compound & space group & case & theory & remark & result \\
\hline
LiC6 & P6/mmm & - & PBEsol & not checked against measurements & λ_e-ph 0.320; transport e-ph coupling strength in the a direction, λ_tr,a 0.332; c-axis transport electron–phonon coupling constant 0.347; ω_ln (log-averaged phonon frequency) 87.5 meV \\
zincblende AlP & F-43m & point defect Ti_Al & r2SCAN with HSE06 band edges & such peaks were too low in GaN; this method missed its lab check on levels & emission peak energy for radiative hole capture in charge state 0 1.15 eV \\
amorphous Al2O3 on bixbyite In2O3(001) & - & model's 48 O atoms bonded to three Al in the amorphous Al2O3 in a stack & PBEsol on HSE06 geometries & atoms' shifts narrowly missed their lab check; one small model of the interface; includes this model's interface dipole & mean initial-state O 1s binding-energy shift (relative to the mean line inside the bixbyite In2O3) -0.40 eV; lowest initial-state O 1s binding-energy shift (relative to the mean line inside the bixbyite In2O3) -1.50 eV; highest initial-state O 1s binding-energy shift (relative to the mean line inside the bixbyite In2O3) 0.46 eV \\
the gas-phase dissociative ionization e⁻ + Si(CF3)F → SiF + CF3⁺ + 2 e⁻ & - & - & ωB97M-V//ωB97X-D3(BJ) & not checked against measurements & thermochemical threshold at 0 K 12.04 eV \\